DFT results

According to rev-vdW-DF2, N(CH3)2 ligand loss, Mo((CH3)3CN)2(N(CH3)2)2(ads) → Mo((CH3)3CN)2(N(CH3)2)(ads) + N(CH3)2(ads), on Mo(110) with 14.3 Zn atoms/nm² preadsorbed (1.75 nm² cell) (remark: DFT didn't follow the whole path) has a stretched Mo-N bond length in the TS geometry (bond breaking) of 3.24 Å, a magnitude of the imaginary frequency at the transition state in the rigid-slab approximation of 52 1/cm, a net Bader charge of the adsorbate at the transition state of -0.48 e and a zero-point energy correction to the forward activation energy of -0.07 eV.
At the rev-vdW-DF2 level, the reaction Mo((CH3)3CN)2(N(CH3)2)2* → Mo((CH3)3CN)(N(CH3)2)2* + (CH3)3CN* on Si-terminated Mo5Si3(110) shows a stretched Mo-N bond length in the TS geometry (bond breaking) of 2.95 Å, a magnitude of the imaginary frequency at the transition state in the rigid-slab approximation of 94 1/cm, a net Bader charge of the adsorbate at the transition state of -1.74 e and a zero-point energy correction to the forward activation energy of -0.07 eV.